r²SCAN on HSE06 geometries run on A-lanthanum sesquioxide, Ge dopant on a La site, charge 0, spin 1/2, about C3v symmetry, nucleus: La with 7 O at 2.38 to 2.76 Å, 5.22 Å from the atom with the most spin, mean of 3 alike (remark: this charge is never the stable one; the isotropic part lacks core polarization) finished: isotropic ¹³⁹La hyperfine coupling a = 9.30 MHz, axial ¹³⁹La hyperfine coupling b (A∥ = a + 2b) = 0.19 MHz